First-principles data

Calculations on lithium interstitial migration in AlTa2C [P63/mmc] with r2SCAN yield a m_Li at the TS of 0 μB, a defect relaxation volume in the saddle-point configuration of 9.5 Å³, a minimum Li-Al distance at the transition state of 2.16 Å and a minimum Li-Ta distance at the transition state of 2.57 Å.